Calculated properties

| compound | space group | case | functional | remark | calculated VBM–CBM gap [eV] |
|---|---|---|---|---|---|
| tetragonal As2 Cr3 O2 Pb2 | I-4m2 | (001) biaxial strain, ε = -3% | HSE06 hybrid DFT | doubtful: it relaxed to a cell whose proportions differ from the given one's by over 8% | 0.0 |
| CdGeGa2O5 | P3m1 | - | rev-vdW-DF2 | - | 0.4 |
| tetragonal C4 Cu2 K1 Rb1 | P-4m2 | pressure: 4 GPa | DD-r2SCANH | - | 3.4 |
| tetragonal Cu1 F2 Li1 Pb2 S2 | P-4m2 | (001) biaxial strain, ε = -3.6% | TASK | - | 1.8 |
| SiC2N4 | Pn-3m | +2.4% biaxial strain in the (111) plane | HSE06 hybrid DFT | - | 5.6 |
| CuTiNS | R-3m | at 8 GPa | DFT (PBEsol) | - | 0.0 |
| orthorhombic Co1 Ge1 Zr1 | Pnma | - | HSE06 hybrid DFT | - | 0.0 |
| tetragonal Be1 Ca1 O2 | I-42d | (001) biaxial strain, ε = +1.5% | HSE06 hybrid DFT | - | 6.6 |